{"compound": "interstitial O near the interface of amorphous Al2O3 on amorphous InGa3Zn2O8", "system": "0.9 Å into the amorphous InGa3Zn2O8 from interface 2, bonded to 1 Al + 1 In + 1 O at charge +2, bonded to 1 Ga + 1 In + 1 Zn at charge -2", "method": "DFT (r2SCAN)", "remark": "one site in one model; includes a wider rearrangement of the stack; the defect moves or rebonds away from this site; not converged with the cell's size; its depth differs with its charge; the same calculation in HSE06 missed its lab check", "effective correlation energy U_eff at charge state 0 [eV]": 0.81, "effective correlation energy U_eff at charge state -1 [eV]": -0.25}